Computed values

compound; case; theory; remark; thermodynamic energy threshold E_thr at 0 K [eV]
the gas-phase ion-pair formation e⁻ + IrCp(PMe3) → IrCp⁻ + PMe3⁺ + e⁻; -; B2GP-PLYP-D3(BJ)//ωB97X-D3(BJ); not checked against measurements; 9.68
the gas-phase dissociative ionization e⁻ + IrCp(py) → Ir(py) + Cp⁺ + 2 e⁻; py: pyridine; ωB97M-V//ωB97X-D3(BJ); not checked against measurements; 13.42
gas-phase ion-pair formation e⁻ + c-C5HF7 → C5F7⁺ (SMILES FC1=[C]C(F)(F)C(F)(F)C1(F)F) (rearranged) + H⁻ + e⁻; parent molecule: 1,3,3,4,4,5,5-heptafluorocyclopentene; PBE0-D3(BJ)//ωB97X-D3(BJ); not checked against measurements; 12.21
dissociative electron ionisation of an isolated SiFBr₂I molecule giving neutral SiFBrI, Br⁺ and 2 outgoing electrons; -; PBE0-D3(BJ)//ωB97X-D3(BJ); not checked against measurements; 15.53
gas-phase dissociative electron attachment e⁻ + Ir(NMe2)3 → Ir(NMe2)2⁻ + NMe2; -; PBE0-D3(BJ)//ωB97X-D3(BJ); not checked against measurements; 1.95
gas-phase dissociative electron attachment e⁻ + c-C5H10 → C5H9⁻ (SMILES [CH]1CCCC1) + H; parent molecule: cyclopentane; CCSD(T)//ωB97X-D3(BJ); not checked against measurements; 4.20
gas-phase ion-pair dissociation e⁻ + GeOI → GeI⁺ + O⁻ + e⁻; -; ωB97M-V//ωB97X-D3(BJ); not checked against measurements; 9.78
gas-phase ion-pair dissociation e⁻ + TaF₂Cl₃ → TaFCl₃⁺ + F⁻ + e⁻; -; PBE0-D3(BJ)//ωB97X-D3(BJ); not checked against measurements; 9.45